Computed values

Ga3Mg (Pm-3m, no. 221) was studied in HSE06 (remark: doubtful), where its electronic density of states near the Fermi level (within about 0.4 eV) equals 0.336 states/eV per atom.

Within OFR2, Pb3NiSr (I4mm, no. 107) is found to have an electronic density of states near the Fermi level (within about 0.4 eV) of 0.429 states/eV per atom.

Within SOGGA, LaZrCu (Cmcm) (remark: doubtful: it includes the strain energy of another functional's geometry) is found to have a heat of formation of 0.00 eV per atom.

Within PBEsol+D3(BJ), the MgH2OCl2(001) surface (Pnma, no. 62) (5.6 Å thin film) (remark: doubtful: it includes the strain energy of another functional's geometry) is found to have a specific surface energy of 0.63 J/m^2.

Within r²SCAN, the neutral N vacancy (next to 3 Al and 1 Y) in Al6GaYN8 (P-42m, no. 111) (32-site supercell, all Δμ = 0 relative to the elemental phases) is found to have a formation energy of 4.81 eV.

Within GGA-PBEsol, a Lu atom occupying a vanadium lattice site in B2 RuV (Pm-3m, no. 221) (1 out of 16) is found to have a substitutional energy of 0.09 eV.

Within HSE06, V2O3 (C2/m) is found to have an electronic density of states near the Fermi level (within about 0.2 eV) of 0.196 states/eV per atom.

Within GGA-PBEsol, the neutral Ba vacancy in Bi3Ag4Ba2Sb (P-4m2, no. 115) (30-site supercell, all Δμ = 0 relative to the elemental phases) is found to have a formation energy of 3.73 eV.

AgTi2ZrN (P4/mmm, no. 123) was studied in r2SCAN+SOC, where its heat of formation equals -0.85 eV per atom.

Within optB86b-vdW, a 2D sheet of ZnSnTe2 (P63mc, no. 186) (layer count 3) (remark: doubtful) is found to have a CBM depth below vacuum of 5.68 eV.

Within r²SCAN, AuSr6Ba2 (Fm-3m, no. 225) is found to have an a-axis lattice constant of 12.46 Å.

The neutral Hf vacancy (site 2 of 2) in TiHf2GeO8 (P2, no. 3) (36-site supercell, all Δμ = 0 relative to the elemental phases) was studied in GGA-PBEsol (remark: doubtful: two programs disagree under PBEsol), where its formation energy equals 15.83 eV.

Within GGA-PBEsol, Li substituting for Zn (site 2 of 4) in Cd2Zn4STe5 (P1) (1 in 8) is found to have an a-axis lattice constant of 4.270 Å, a cell length b of 7.494 Å, a lattice parameter c of 11.47 Å, an average distance from the dopant site to its 4 nearest neighbors of 2.657 Å and a per-atom volume change ΔV/V0 of -0.198 %.

Within WC, the SbVO4(001) surface (P21/c, no. 14) (10.3 Å thin film) (remark: not the ground state) is found to have an electronic density of states near the Fermi level (within about 0.2 eV) of 0.311 states/eV per atom, a spin polarization P close to the Fermi level of 93.44 % and a largest atomic spin magnetic moment of 1.362 Bohr magnetons.

Within WC, Cs2PdH4 (P42/mnm) is found to have a volume of 23.4 Å3/atom.

ZnCdSSe (Pmm2, no. 25) was studied in r²SCAN, where its a-axis lattice constant equals 4.049 Å, its cell length b equals 4.050 Å and its lattice parameter c equals 17.49 Å.